{"compound": "α-cristobalite SiO2(101) slab with single (Q3) silanols at a coverage of 4.9 nm⁻²", "system": "O atom (in C4H9Cl2HfO; bonded to C and Hf; accepting an H bond from O) of the adsorbed product of the step O-HfCl3* + tBuOH → O-HfCl2(OtBu)* + HCl (earlier: HfCl4 binds at O-H and loses Cl as HCl), coverage = 0.61/nm2", "method": "r2SCAN ΔSCF on r2SCAN+rVV10 geometries", "remark": "its lab check passed, but had no case like this; the product may have lower forms", "BE(O 1s) relative to E_vac of the surface prior to adsorption (single-line experimental calibration) [eV]": 536.91, "O 1s core-level shift with respect to the substrate line [eV]": -1.07, "O 1s BE shift from the substrate line (initial-state part only) [eV]": -0.21, "core-hole screening contribution to the O 1s BE shift relative to the substrate signal [eV]": -0.86}
{"compound": "hydroxylated α-Al2O3(0001), with 15.3 bridging OH per nm²", "system": "surface O atom (bonded to H and 2 Al, and to C of the adsorbate; donating 2 H bonds to O; level with the adsorbate-free surface's top heavy atom) beside intact adsorbed CH2, coverage 0.73 per nm²", "method": "r2SCAN ΔSCF on r2SCAN+rVV10 geometries", "remark": "at best metastable, as a reacted form is lower", "BE(O 1s) relative to E_vac of the surface prior to adsorption (single-line experimental calibration) [eV]": 537.18, "O 1s core-level shift with respect to the substrate line [eV]": 2.94, "O 1s BE shift from the substrate line (initial-state part only) [eV]": 2.52, "core-hole screening contribution to the O 1s BE shift relative to the substrate signal [eV]": 0.42}
{"compound": "H-covered Si(100)-p(2×1) with all dimers doubly occupied (one H per dimer Si)", "system": "O atom (in C11H21O2; bonded to C, and to Si of the surface; accepting an H bond from O) of reacted 2,2,6,6-tetramethyl-3,5-heptanedione (enol) (turned into C11H21O2 (with H from the slab, on Si)), coverage = 0.42/nm2", "method": "r2SCAN ΔSCF on r2SCAN+rVV10 geometries", "remark": "its lab check passed, but had no case like this; other products may be lower", "BE(O 1s) relative to E_vac of the surface prior to adsorption (single-line experimental calibration) [eV]": 536.35}
{"compound": "bare (0001) β-Si3N4", "system": "O atom (in O2; bonded to O, and to Si of the surface) of reacted O3 (split into O (on Si) and O2 (on N and Si)), coverage = 0.67/nm2", "method": "PBEsol ΔSCF on r2SCAN+rVV10 geometries", "remark": "its lab check passed, but had no case like this; the surface is metastable, as it has a lower form; other products may be lower; less sure, as electrons probably drifted into a level that the hole pulls down", "BE(O 1s) relative to E_vac of the surface prior to adsorption (single-line experimental calibration) [eV]": 536.59}
{"compound": "amorphous HfO2 with 6.7 OH per nm²", "system": "O atom (in C5H9O2; bonded to C, and to Hf of the surface; one of 2 alike) of reacted tBuCOOH (split into C5H9O2 (on Hf) and H (on O)), coverage 0.84 per nm²", "method": "PBEsol ΔSCF on r2SCAN+rVV10 geometries", "remark": "its lab check passed, but had no case like this; one small patch, and a learned potential made the glass; other products may be lower", "BE(O 1s) relative to E_vac of the surface prior to adsorption (single-line experimental calibration) [eV]": 536.25, "O 1s core-level shift with respect to the substrate line [eV]": 1.73}
{"compound": "gaseous methanesulfonic acid (MeSO3H)", "system": "O atom (bonded to H and S), isolated molecular species", "method": "r2SCAN ΔSCF on r2SCAN+rVV10 geometries", "E_B(O 1s) (E_vac = 0, calibrated to one experimental line) [eV]": 540.30, "E_B(O 1s) − E_B(O 1s of O bonded to 2 H in gas-phase H2O) [eV]": 0.40, "O 1s initial-state shift vs. O bound to 2 H in H2O(g) [eV]": 1.73, "O 1s core-level shift minus its initial-state part, relative to O bonded to 2 H in gas-phase H2O [eV]": -1.33}
{"compound": "clean Cu(111)", "system": "O atom (bonded to S, and to Cu of the surface) of intact adsorbed MeSO3H, coverage = 1.14/nm2", "method": "r2SCAN ΔSCF on r2SCAN+rVV10 geometries", "remark": "its lab check passed, but had no case like this", "E_B(O 1s) (E_F = 0, calibrated to one experimental line) [eV]": 532.19}
{"compound": "bare Mo(110)", "system": "O atom (bonded to C, and to 3 Mo of the surface) of intact adsorbed acetone, coverage 0.89 per nm²", "method": "PBEsol ΔSCF on r2SCAN+rVV10 geometries", "E_B(O 1s) (E_F = 0, calibrated to one experimental line) [eV]": 532.04}
{"compound": "InGaZnO4 (amorphous, bare surface)", "system": "O atom (bonded to C, and to Zn of the surface) of intact adsorbed W(CO)6, coverage = 0.86/nm2", "method": "HSE06 ΔSCF on r2SCAN+rVV10 geometries", "remark": "its lab check passed, but had no case like this; one small patch, and a learned potential made the glass; a bond of the surface opens", "BE(O 1s) relative to E_vac of the surface prior to adsorption (single-line experimental calibration) [eV]": 537.70, "O 1s core-level shift with respect to the substrate line [eV]": 1.65}